Relaxed structures from a DFT study of an In dangling bond (backed by two As and two O) near the interface of Al2O3 on In-terminated InAs(001)

They can include metastable forms and reference structures, such as a clean host or a free molecule. Learned potentials proposed many of the starting structures, and made any amorphous part.

A reaction's end (Al62As40H3In48O104, charge +1), relaxed in r2SCAN:
257
Lattice="12.2171 0 0 0 12.2171 0 -0.1269 -0.2775 28.9809" pbc="T T T"
In 3.289 5.423 0.016
O 10.128 10.032 0.014
In 2.696 0.165 0.327
In 8.954 6.122 0.53
In 6.306 8.726 0.495
In 11.936 9.03 0.455
In 6.17 2.947 0.581
In 9.197 11.856 0.614
As 1.386 4.168 1.431
As 4.442 7.301 1.629
As 1.458 10.557 1.761
As 10.735 1.315 1.903
As 4.413 1.471 1.86
As 10.647 7.396 2.045
As 7.402 10.586 1.981
As 7.56 4.546 2.085
In 0.088 5.786 3.207
In 3.003 8.946 3.181
In 9.171 2.921 3.348
In 2.862 2.997 3.313
In 5.917 6.014 3.446
In 9.064 9.025 3.362
In 0.03 12.035 3.427
In 5.9 12.131 3.427
As 7.569 1.399 4.849
As 1.508 7.422 4.779
As 1.491 1.403 4.922
As 4.416 4.434 4.915
As 10.727 4.409 4.865
As 7.525 7.524 4.9
As 4.443 10.47 4.854
As 10.628 10.529 4.888
In 9.116 5.955 6.302
In 12.166 8.936 6.324
In 6.021 2.907 6.364
In 12.152 2.878 6.44
In 2.968 5.993 6.447
In 6.027 9.035 6.417
In 2.986 12.039 6.393
In 9.081 12.071 6.376
As 4.526 1.356 7.917
As 10.586 1.374 7.938
As 7.571 4.451 7.861
As 10.619 7.444 7.89
As 1.438 10.508 7.88
As 7.561 10.559 7.939
As 1.448 4.427 7.959
As 4.543 7.489 7.963
In 2.985 2.878 9.43
In 9.074 2.957 9.409
In 9.1 8.989 9.402
In 3.028 9.071 9.413
In 12.131 12.039 9.399
In 6.093 5.943 9.45
In 12.091 5.909 9.46
In 6.039 12.071 9.469
As 1.506 7.46 10.825
As 10.632 10.514 10.926
As 1.419 1.366 10.958
As 7.612 1.403 10.987
As 4.546 4.384 10.989
As 10.578 4.379 11.049
As 7.585 7.488 10.984
As 4.485 10.603 11.021
In 0.053 9.002 12.335
In 5.779 2.568 12.424
In 2.928 5.93 12.402
In 2.931 -0.079 12.548
In 9.163 6.048 12.532
In 6.023 9.01 12.483
In 9.126 12.032 12.463
In 12.101 2.807 12.552
As 4.349 7.522 13.875
As 10.852 7.531 13.893
As 7.489 10.647 13.935
As 1.413 4.426 13.981
As 1.394 10.568 13.99
As 10.658 1.196 14.157
As 4.405 1.346 14.288
As 7.66 4.739 14.404
In 9.216 9.16 15.174
In 8.753 2.48 15.356
H 8.641 5.261 15.44
In -0.004 5.971 15.54
In 2.911 9.13 15.541
In 3.154 3.316 15.551
In 5.63 6.075 15.652
H 8.254 7.725 15.652
In 11.997 11.679 15.75
In 5.905 11.828 15.756
O 7.157 1.316 16.019
O 4.721 10.084 16.12
O 11.001 9.903 16.279
O 3.979 5.021 16.541
O 10.847 5.171 16.75
O 6.391 7.579 16.914
O 1.375 6.723 17.004
O 3.79 7.688 17.096
O 1.172 0.067 17.237
Al 5.157 8.777 17.23
O 2.378 2.603 17.349
O 8.268 9.846 17.258
O 8.903 2.674 17.402
O 1.747 9.625 17.497
Al 3.016 6.119 17.637
O 9.731 7.763 17.628
Al 7.942 8.107 17.603
Al 7.235 1.365 17.796
O 11.442 1.783 17.765
Al 9.794 5.989 17.798
Al 0.911 1.679 17.94
O 8.154 5.363 17.883
Al 10.747 9.21 17.877
O 6.001 0.073 17.96
Al 1.319 8.076 18.153
O 8.649 0.475 18.445
Al 1.847 11.146 18.406
Al 8.657 10.968 18.54
Al 8.2 3.783 18.574
O 5.679 9.636 18.625
Al 9.974 1.761 18.705
O 6.703 2.801 18.743
O 10.421 10.681 18.808
O 11.999 8.47 18.942
O 3.414 11.501 18.929
Al 2.924 3.122 18.977
O 2.593 4.859 18.973
Al 5.085 11.248 19.028
O 2.47 7.344 19.276
O 7.544 7.736 19.316
O 5.503 5.144 19.447
O 10.057 5.934 19.525
O 1.575 2.12 19.601
O 9.202 3.048 19.85
Al 6.384 6.515 19.908
O 0.775 11.528 19.891
O 8.03 10.232 19.964
O 4.219 2.642 20.101
Al 5.78 3.556 20.066
Al 6.561 9.17 20.213
Al 11.183 11.523 20.168
O 10.613 0.953 20.3
O 0.256 6.197 20.355
O 5.268 7.828 20.369
O 11.545 3.406 20.471
Al 1.949 5.675 20.452
Al 11.157 5.057 20.564
Al 11.631 7.83 20.591
Al 3.562 7.917 20.553
O 5.538 10.793 20.786
Al 9.084 6.619 20.893
Al 0.82 2.792 21.049
O 9.89 8.175 20.992
O 2.97 9.425 21.238
O 7.472 6.085 21.257
Al 1.537 -0.062 21.428
Al 10.091 2.409 21.364
Al 8.92 9.75 21.447
O 3.089 6.52 21.51
O 10.604 10.549 21.537
O 3.292 0.088 21.634
O 6.693 3.598 21.584
O 1.715 4.218 21.587
O 5.92 1.099 21.668
Al 4.219 1.65 21.66
O 10.132 5.526 21.901
O 7.35 8.822 21.947
O 0.301 8.286 21.983
Al 4.083 10.651 21.953
O 0.829 1.398 22.113
O 8.769 1.691 22.345
Al 6.594 11.755 22.261
O 8.273 11.185 22.352
Al 1.662 9.34 22.526
O 0.846 10.936 22.479
Al 7.073 2.191 22.615
Al 7.085 5.16 22.732
O 3.823 2.717 22.947
O 10.996 2.981 22.923
O 5.278 5.183 23.001
Al 4.032 6.426 22.976
Al 11.421 10.771 23.114
O 4.823 7.94 23.164
O 5.365 10.947 23.194
Al 1.51 4.576 23.371
O 0.142 5.617 23.419
Al 6.536 8.171 23.397
Al 8.983 0.217 23.452
O 10.855 0.228 23.513
O 8.465 4.348 23.525
Al 10.458 4.963 23.611
O 3.022 10.4 23.606
Al 12.076 1.702 23.659
O 7.16 0.6 23.796
Al 0.026 7.434 23.809
Al 4.789 3.748 23.926
O 1.803 8.228 23.853
O 2.849 5.575 24.049
O 7.232 6.633 23.98
O 6.341 2.867 24.192
O 11.499 9.374 24.187
O 1.074 3.14 24.286
O 10.482 6.735 24.308
Al 4.264 11.328 24.466
O 8.944 11.352 24.949
O 6.582 9.091 24.98
O 4.492 0.708 25.068
Al 8.347 3.636 25.13
Al 2.69 9.175 25.077
O 0.652 0.896 25.239
Al 6.494 1.296 25.342
O 10.086 4.138 25.34
Al 7.501 10.481 25.541
O 4.515 4.529 25.56
Al 3.414 5.952 25.732
O 0.378 7.521 25.698
Al 7.339 6.417 25.774
O 3.587 7.751 25.785
O 4.222 10.164 25.794
O 8.182 2.018 25.905
Al 1.321 2.46 25.889
Al 12.005 9.274 25.909
Al 10.472 6.912 26.04
O 1.456 10.145 26.015
O 7.273 4.638 26.166
Al 5.221 8.442 26.187
O 6.459 11.748 26.226
O 11.406 10.92 26.417
Al 0.703 11.777 26.415
O 8.766 7.132 26.493
Al 9.727 11.189 26.542
Al 4.109 1.407 26.647
O 5.864 6.874 26.565
O 5.659 2.256 26.733
O 2.773 2.401 26.759
Al 5.683 4.059 26.781
Al 10.906 4.036 26.879
O 8.449 9.982 26.933
O 0.176 3.113 27.027
O 10.76 8.444 26.972
O 2.3 5.639 27.062
O 11.413 5.716 27.077
Al 5.127 10.988 27.126
Al 0.772 6.595 27.176
Al 8.74 1.789 27.606
O 9.561 0.235 27.696
O 5.526 9.407 27.731
O 4.059 -0.018 27.754
Al 9.11 8.585 27.771
O 0.973 0.351 27.997
O 10.053 2.916 27.957
H 9.103 5.052 28.033
O 5.037 4.26 28.413
O 0.986 7.577 28.552
In 11.931 2.019 28.805
O 7.569 1.527 28.851
O 8.029 7.737 28.939

A reaction's end (Al62As40H3In48O104, charge +1), relaxed in r2SCAN:
257
Lattice="12.2171 0 0 0 12.2171 0 -0.1269 -0.2775 28.9809" pbc="T T T"
In 3.287 5.431 0.019
O 10.135 10.036 0
In 2.688 0.173 0.326
In 8.948 6.126 0.536
In 6.307 8.732 0.499
In 11.939 9.041 0.468
In 6.169 2.961 0.59
In 9.203 11.854 0.616
As 1.383 4.178 1.434
As 4.44 7.31 1.634
As 1.456 10.571 1.773
As 10.73 1.326 1.901
As 4.409 1.481 1.859
As 10.643 7.404 2.045
As 7.401 10.594 1.983
As 7.553 4.559 2.1
In 0.081 5.796 3.212
In 3.007 8.96 3.19
In 2.862 3.009 3.317
In 9.165 2.927 3.357
In 9.064 9.033 3.368
In 0.025 12.055 3.436
In 5.9 12.147 3.428
In 5.908 6.027 3.461
As 1.501 7.436 4.778
As 1.488 1.421 4.929
As 7.562 1.41 4.862
As 4.408 4.446 4.929
As 10.718 4.422 4.87
As 7.523 7.538 4.908
As 4.447 10.488 4.859
As 10.621 10.544 4.892
In 9.101 5.959 6.313
In 12.166 8.957 6.324
In 6.02 2.925 6.384
In 12.149 2.9 6.446
In 6.042 9.065 6.426
In 2.99 12.06 6.398
In 9.07 12.075 6.39
In 2.949 6.006 6.453
As 4.523 1.37 7.929
As 10.587 1.386 7.934
As 7.567 4.47 7.888
As 4.537 7.515 7.942
As 10.613 7.462 7.888
As 1.435 10.529 7.88
As 1.43 4.449 7.978
As 7.557 10.58 7.977
In 2.986 2.905 9.438
In 9.056 2.929 9.42
In 9.125 9.009 9.416
In 3.037 9.097 9.403
In 12.125 12.054 9.402
In 6.033 5.953 9.452
In 12.079 5.95 9.472
In 6.044 12.117 9.512
As 1.527 7.48 10.827
As 1.406 1.394 10.951
As 7.565 1.467 11.026
As 4.543 4.37 10.989
As 7.532 7.542 10.983
As 10.638 10.538 10.956
As 4.478 10.624 11.027
As 10.573 4.383 11.061
In 0.188 9.127 12.314
In 9.121 -0.109 12.448
In 8.753 5.737 12.406
In 2.975 5.949 12.39
In 2.979 0.01 12.535
In 5.988 9.054 12.542
In 12.1 2.798 12.585
In 5.998 2.878 12.644
H 10.547 6.657 13.157
As 4.378 7.5 13.935
As 7.486 10.718 13.924
As 1.469 4.405 13.961
As 1.479 10.651 14.012
As 11.143 7.738 14.088
As 10.66 1.209 14.185
As 4.457 1.398 14.233
As 7.416 4.475 14.268
In 9.118 9.135 15.146
H 8.217 7.61 15.235
In 8.803 2.554 15.398
In 3.205 3.293 15.561
In 0.099 5.884 15.578
In 2.943 9.139 15.554
In 5.729 6.037 15.685
In 11.998 11.672 15.745
In 5.879 11.895 15.731
O 7.198 1.336 16.029
O 4.751 10.093 16.135
O 10.98 9.889 16.233
O 4.035 5.002 16.551
O 10.863 5.132 16.709
O 6.491 7.616 16.871
O 1.441 6.692 17.01
O 1.188 0.049 17.236
O 3.868 7.666 17.161
Al 5.213 8.774 17.215
O 8.317 9.811 17.267
O 2.38 2.605 17.354
O 8.943 2.671 17.437
O 9.68 7.723 17.525
O 1.744 9.593 17.481
Al 3.077 6.102 17.645
Al 9.754 5.942 17.705
Al 7.936 8.119 17.728
Al 7.245 1.356 17.799
O 11.456 1.753 17.781
O 8.117 5.316 17.788
Al 10.71 9.19 17.822
Al 0.926 1.66 17.943
O 6.003 0.071 17.953
Al 1.308 8.048 18.145
Al 1.854 11.116 18.396
O 8.651 0.466 18.462
Al 8.671 10.963 18.543
Al 8.2 3.778 18.58
O 5.761 9.617 18.617
Al 9.985 1.756 18.72
O 6.708 2.792 18.745
O 10.433 10.661 18.79
O 11.956 8.425 18.885
O 3.43 11.429 18.917
Al 2.924 3.124 18.982
O 2.611 4.864 18.981
Al 5.108 11.219 19.008
O 2.434 7.352 19.306
O 7.566 7.675 19.395
O 5.498 5.135 19.454
O 9.992 5.896 19.454
O 1.582 2.111 19.607
O 9.193 3.046 19.87
O 0.782 11.514 19.882
Al 6.341 6.502 19.977
O 8.046 10.197 19.955
O 4.221 2.634 20.098
Al 5.782 3.542 20.067
Al 11.189 11.509 20.155
O 10.612 0.938 20.308
O 0.218 6.179 20.319
Al 6.554 9.176 20.256
O 11.54 3.397 20.448
Al 1.927 5.686 20.444
O 5.25 7.841 20.373
Al 11.108 5.041 20.505
Al 11.624 7.82 20.566
Al 3.54 7.92 20.563
Al 9.043 6.622 20.832
O 5.541 10.777 20.779
Al 0.811 2.796 21.045
O 9.885 8.163 20.958
O 2.964 9.431 21.239
O 7.451 6.077 21.293
Al 1.533 -0.058 21.418
Al 10.085 2.401 21.37
Al 8.93 9.74 21.448
O 3.078 6.514 21.513
O 10.606 10.538 21.528
O 3.29 0.085 21.618
O 6.685 3.591 21.588
O 1.702 4.224 21.581
O 5.918 1.09 21.667
Al 4.217 1.646 21.657
O 10.108 5.529 21.855
O 0.305 8.285 21.948
Al 4.077 10.654 21.948
O 7.35 8.82 21.963
O 0.826 1.4 22.109
O 8.274 11.184 22.341
Al 6.595 11.754 22.27
O 8.764 1.687 22.355
Al 1.652 9.344 22.515
O 0.841 10.942 22.472
Al 7.067 2.185 22.616
Al 7.075 5.149 22.755
O 3.814 2.707 22.944
O 10.996 2.982 22.908
O 5.264 5.175 23.003
Al 4.018 6.42 22.98
Al 11.419 10.775 23.106
O 4.82 7.931 23.157
O 5.359 10.942 23.188
Al 1.491 4.582 23.362
O 0.124 5.625 23.4
Al 6.53 8.161 23.41
Al 8.979 0.212 23.454
O 10.849 0.227 23.51
O 8.468 4.346 23.526
Al 10.439 4.978 23.579
O 3.017 10.403 23.604
Al 12.073 1.705 23.654
O 7.154 0.59 23.797
Al 0.015 7.438 23.797
O 1.793 8.229 23.84
Al 4.777 3.738 23.926
O 7.215 6.622 23.999
O 2.832 5.572 24.051
O 6.333 2.863 24.187
O 11.5 9.37 24.169
O 1.063 3.146 24.281
O 10.465 6.742 24.291
Al 4.26 11.323 24.465
O 8.936 11.341 24.948
O 6.571 9.087 24.985
O 4.488 0.704 25.064
Al 8.356 3.638 25.134
Al 2.682 9.174 25.068
O 0.646 0.9 25.233
Al 6.489 1.295 25.341
O 10.09 4.145 25.332
Al 7.492 10.476 25.546
O 4.507 4.528 25.558
Al 3.401 5.948 25.732
O 0.37 7.519 25.684
Al 7.327 6.411 25.791
O 3.58 7.747 25.773
O 4.214 10.16 25.794
O 8.181 2.016 25.898
Al 1.316 2.464 25.883
Al 11.998 9.275 25.896
Al 10.461 6.911 26.026
O 1.448 10.146 26.005
O 7.268 4.631 26.168
Al 5.21 8.439 26.195
O 6.452 11.745 26.227
O 11.399 10.923 26.4
Al 0.696 11.78 26.409
O 8.759 7.123 26.497
Al 9.72 11.182 26.544
Al 4.104 1.405 26.643
O 5.854 6.873 26.582
O 5.653 2.253 26.727
O 2.771 2.403 26.748
Al 5.675 4.054 26.78
Al 10.908 4.041 26.871
O 10.746 8.449 26.946
O 8.438 9.979 26.938
O 0.18 3.124 27.026
O 2.291 5.645 27.066
O 11.405 5.722 27.072
Al 5.117 10.987 27.127
Al 0.762 6.603 27.17
Al 8.736 1.79 27.603
O 9.549 0.232 27.694
O 5.514 9.407 27.735
O 4.049 -0.018 27.752
Al 9.109 8.582 27.768
O 10.055 2.915 27.943
O 0.966 0.354 27.992
H 9.094 5.041 28.046
O 5.03 4.26 28.411
O 0.977 7.598 28.537
O 7.564 1.545 28.847
In 11.932 2.03 28.804
O 8.028 7.74 28.941

A reaction's end (Al62As40H3In48O104, charge +1), relaxed in r2SCAN:
257
Lattice="12.2171 0 0 0 12.2171 0 -0.1269 -0.2775 28.9809" pbc="T T T"
In 3.284 5.461 0.014
In 2.675 0.2 0.32
In 6.303 8.743 0.505
In 11.942 9.061 0.534
In 6.162 3.025 0.618
In 8.947 6.133 0.585
In 9.228 11.835 0.644
As 1.363 4.217 1.432
As 4.425 7.34 1.654
As 1.447 10.614 1.8
As 10.718 1.375 1.881
As 4.398 1.511 1.855
As 7.391 10.61 1.996
As 10.615 7.446 2.099
As 7.528 4.602 2.157
In 2.988 8.995 3.235
In 2.841 3.03 3.33
In 0.06 5.83 3.262
In 9.144 2.953 3.397
In 9.024 9.063 3.447
In 5.885 12.174 3.449
In 5.877 6.065 3.517
In -0.005 12.105 3.459
As 1.474 7.479 4.823
As 7.536 1.44 4.895
As 10.688 4.459 4.913
As 4.419 10.534 4.896
As 10.597 10.594 4.931
As 1.458 1.464 4.962
As 4.371 4.474 4.961
As 7.479 7.574 4.983
In 5.992 2.96 6.431
In 9.082 6.004 6.393
In 12.121 8.994 6.389
In 9.045 12.119 6.449
In 12.126 2.946 6.503
In 2.932 6.05 6.502
In 5.974 9.097 6.504
In 2.956 12.104 6.455
As 7.526 4.509 7.943
As 1.4 10.563 7.938
As 4.482 1.427 7.988
As 10.557 1.438 7.992
As 1.406 4.511 8.024
As 4.481 7.547 8.041
As 10.575 7.517 7.98
As 7.511 10.624 8.014
In 2.968 2.995 9.512
In 9.034 2.997 9.493
In 9.019 9.046 9.51
In 2.942 9.108 9.515
In 12.097 12.1 9.466
In 6 -0.067 9.562
In 6.02 5.992 9.552
In 12.075 5.999 9.56
As 1.402 1.447 10.988
As 1.421 7.556 11.017
As 10.55 10.616 10.998
As 7.501 1.53 11.061
As 10.561 4.441 11.114
As 4.485 4.469 11.104
As 7.519 7.527 11.101
As 4.443 10.637 11.08
In 9.059 -0.012 12.498
In 12.134 9.125 12.49
In 2.93 0.013 12.57
In 12.076 2.846 12.607
In 2.95 6.067 12.574
In 5.842 8.971 12.61
In 5.999 2.972 12.712
In 9.068 5.992 12.652
As 7.423 10.713 13.926
As 1.454 4.4 14.043
As 1.26 10.819 14.024
H 7.669 7.535 14.069
As 10.696 7.59 14.055
As 10.592 1.315 14.236
As 4.491 1.374 14.261
As 7.447 4.559 14.269
As 4.409 7.448 14.254
H 7.337 7.722 14.711
In 9.295 9.518 15.236
In 2.926 9.394 15.35
In 8.853 2.76 15.545
In 0.065 5.991 15.528
In 3.231 3.231 15.588
In 6.008 11.966 15.787
In 11.96 11.979 15.961
O 7.32 1.463 16.221
In 6.073 5.812 16.289
O 11.088 10.049 16.312
O 4.715 10.122 16.252
O 4.167 4.806 16.626
O 6.787 7.875 16.647
O 10.763 5.499 16.718
O 1.616 6.621 16.928
Al 5.256 8.669 17.107
O 1.505 -0.028 17.198
O 8.35 10.198 17.19
O 2.445 2.574 17.424
O 1.873 9.46 17.4
O 7.867 5.317 17.502
Al 9.458 6.178 17.539
O 9.413 3.018 17.555
Al 3.188 5.931 17.649
O 4.344 7.267 17.57
O 9.487 7.974 17.599
O 11.636 1.349 17.672
Al 10.757 9.25 17.842
Al 7.78 8.641 17.92
Al 7.3 1.383 17.964
Al 1.128 1.503 18.003
O 6.126 0.057 18.071
Al 1.321 7.95 18.051
Al 2.005 10.963 18.334
O 6.021 9.501 18.513
O 8.804 0.684 18.584
Al 8.785 11.175 18.581
Al 10.354 1.996 18.749
Al 8.42 3.975 18.658
O 6.953 2.896 18.814
O 11.969 8.378 18.805
O 10.493 10.71 18.811
O 2.614 4.819 19.016
Al 5.241 11.075 18.962
O 3.562 11.156 18.953
Al 2.929 3.084 19.069
O 9.547 5.593 19.265
O 5.512 5.1 19.423
O 2.268 7.318 19.361
O 7.531 7.613 19.409
O 1.679 1.936 19.689
O 11.743 3.359 19.67
O 8.131 10.102 19.84
O 0.883 11.425 19.786
Al 6.245 6.504 19.987
O 4.321 2.589 20.067
O 9.345 3.15 20.065
Al 5.857 3.533 20.06
Al 11.319 11.478 20.146
Al 10.884 4.785 20.234
O -0.009 6.048 20.158
O 10.769 0.932 20.32
Al 6.578 9.107 20.315
Al 1.76 5.643 20.386
O 5.202 7.861 20.391
Al 11.628 7.72 20.496
Al 3.472 7.838 20.518
Al 8.938 6.592 20.723
O 5.625 10.669 20.742
O 9.885 8.085 20.821
Al 0.562 2.709 20.991
O 2.967 9.364 21.213
Al 1.654 -0.102 21.297
O 7.366 6.079 21.301
Al 9.973 2.161 21.397
Al 8.989 9.702 21.388
O 3.4 -0.006 21.547
O 1.499 4.183 21.515
O 3.005 6.426 21.474
O 10.648 10.493 21.484
O 5.972 1.022 21.632
Al 4.256 1.584 21.604
O 6.709 3.551 21.608
O 10.073 5.493 21.686
O 0.309 8.2 21.884
Al 4.112 10.556 21.897
O 7.4 8.799 21.97
O 1 1.302 22.064
O 11.322 2.809 22.326
O 8.324 11.184 22.263
Al 6.619 11.688 22.266
O 0.869 10.907 22.351
O 8.764 1.677 22.526
Al 1.65 9.299 22.455
Al 7.028 2.128 22.628
Al 7.026 5.131 22.749
O 3.858 2.626 22.906
Al 3.952 6.366 22.941
O 5.214 5.13 22.966
Al 11.469 10.776 23.049
O 4.804 7.865 23.117
O 5.378 10.848 23.147
Al 1.355 4.566 23.281
O 0.001 5.639 23.4
Al 6.507 8.126 23.408
Al 8.972 0.129 23.519
O 10.867 0.215 23.46
Al -0.002 1.599 23.523
O 8.49 4.419 23.484
Al 10.307 5.221 23.496
O 3.02 10.36 23.562
Al -0.001 7.477 23.747
O 7.128 0.492 23.805
O 1.781 8.2 23.798
Al 4.76 3.693 23.901
O 2.743 5.507 24.007
O 7.169 6.587 24.009
O 11.549 9.383 24.109
O 6.355 2.842 24.165
O 0.957 3.111 24.202
O 10.365 6.886 24.214
Al 4.269 11.274 24.416
O 4.507 0.651 25.02
Al 2.681 9.146 25.026
O 6.552 9.054 24.979
O 8.945 11.258 24.969
Al 8.364 3.62 25.071
O 0.717 0.842 25.151
O 10.132 4.113 25.174
Al 6.487 1.25 25.34
O 4.503 4.53 25.514
O 0.311 7.513 25.633
Al 7.47 10.436 25.57
Al 3.334 5.899 25.683
O 3.573 7.699 25.721
O 8.194 1.985 25.834
Al 1.305 2.436 25.802
Al 7.309 6.383 25.802
O 4.204 10.126 25.762
Al 11.993 9.29 25.861
Al 10.442 6.954 25.97
O 1.449 10.121 25.972
O 7.273 4.595 26.131
Al 5.188 8.399 26.202
O 6.44 11.718 26.238
O 11.404 10.947 26.361
Al 0.72 11.768 26.38
O 8.752 7.078 26.498
Al 4.091 1.381 26.582
O 2.788 2.421 26.605
O 5.86 6.855 26.617
Al 9.716 11.101 26.607
O 5.635 2.237 26.668
Al 5.663 4.036 26.749
Al 10.928 4.021 26.738
O 10.685 8.502 26.845
O 0.201 3.123 26.953
O 2.248 5.647 27.044
O 11.363 5.716 26.977
O 8.379 9.943 26.973
Al 0.718 6.6 27.13
Al 5.079 10.965 27.109
Al 8.728 1.787 27.559
O 4.009 -0.025 27.707
O 9.482 0.199 27.696
O 5.465 9.388 27.733
O 10.069 2.903 27.812
Al 9.095 8.552 27.763
O 0.976 0.382 27.945
H 9.123 5.012 28.124
O 5.005 4.256 28.373
O 0.892 7.631 28.471
O 7.542 1.667 28.795
In 11.935 2.076 28.766
O 10.04 9.776 28.913
O 8.027 7.74 28.952
